First-principles data

SrMgAg in P4/nmm, (100) surface, 6.8 Å film / HSE (remark: doubtful: it includes the strain energy of another functional's geometry) / surface energy σ 0.61 J m⁻²
Zr3TiRh4 in P4/mmm, (110) surface, 8.8 Å film / r²SCAN / surface energy σ 1.63 J m⁻²
tetragonal Ac1 Na1 Pb2 S4 in I4/mmm, No. 139, (100) surface plane, 5.9 Å thin film / HSE / surface energy σ 0.23 J m⁻²
orthorhombic N5 Sc4 Zr1 in Immm, No. 71, (010) surface plane, 6.7 Å thin film / PET-MAD-S 1.6 (machine-learned potential) / surface energy σ 1.56 J m⁻²